First-principles data

compound & symmetry & system & theory & remark & result \\
\hline
Se$_3$SiTe$_3$Y$_8$ & R$\bar{3}$m & neutral Si interstitial, supercell of 30 atoms & DFT-r2SCAN & - & maximum change in position of a host atom 4.140 Å \\
MoSe$_4$W & P$\bar{6}$m2 & neutral Mo interstitial, supercell of 24 atoms & rVV10 & doubtful: the moment doesn't fit the electron count, so bands are partly filled on this k-mesh & net spin magnetisation per cell 0.534 μB; maximum atom-resolved spin moment 0.248 μB \\
NiTaTi$_2$ & P4/mmm & - & DFT-r2SCAN & - & lattice parameter a 2.927 Å; lattice parameter c 7.245 Å; D$_{calc}$ 8.970 g cm⁻³; mean nearest-neighbour distance 2.680 Å; smallest interatomic separation 2.603 Å \\
S$_3$Sc$_2$Y(11$\bar{2}$0) surface & P$\bar{3}$m1 & 5.6 Å thick layer & DFT-HSE06 & - & D(E) averaged from about 0.2 eV below to about 0.2 eV above E$_F$ 0.399 states/eV per atom \\